Calculated properties

## NbVCu$_2$Ge$_4$ (space group P4mm, No. 99), Mo$_\text{V}$ defect, substitution level 1/4
vdW-DF3-opt1 results
near-Fermi-level density of states (DOS, window half-width ≈ 0.4 eV): 0.335 states/eV per atom